First-principles data

| formula | system | method | remark | A_iso(¹⁷⁷Hf) [MHz] | axial part (A∥ − A_iso)/2 of the ¹⁷⁷Hf hyperfine tensor [MHz] |
|---|---|---|---|---|---|
| ferroelectric orthorhombic hafnium oxide | substitutional silicon impurity at the hafnium site next to a substitutional silicon impurity at the hafnium site (SiHf–SiHf), charge +1, spin 1/2, about C1 symmetry, nucleus: Hf with 7 O at 2.03 to 2.29 Å, 3.71 Å from the atom with the most spin | r²SCAN on HSE06 geometries | a lower, rearranged state exists; the electron may be partly the host's own; the isotropic part lacks core polarization | -5.00 | -0.14 |